Simulation summary

When TiF4 adsorbed on the Ir(111)(2×2)-O surface with O in fcc hollows at 1/4 ML (intact molecule, surface coverage 0.98 nm^-2) is calculated with rev-vdW-DF2 (remark: partly dissociated, with a bond stretched by over 18%; a bond of the surface opens), the min. d(Ti–O), adsorbate Ti to surface O is 1.78 Å. We ran r2SCAN+rVV10 on TiF4/α-cristobalite SiO2(101), single-silanol density 4.9 nm⁻² (intact molecule, surface coverage 0.61 nm^-2) and found that its min. d(Ti–O), adsorbate Ti to surface O is 2.30 Å, its shortest O-H···F hydrogen bond length, from surface H to acceptor F is 1.73 Å and its largest change in Ti-F bond length on adsorption is 0.079 Å. We ran rev-vdW-DF2 on Ti(OiPr)4 adsorbed on Ru(0001), with a quarter layer of O in hcp hollows (2×2) (intact molecule, surface coverage 0.57 nm^-2) and found that its min. d(Ti–O), adsorbate Ti to surface O is 2.04 Å.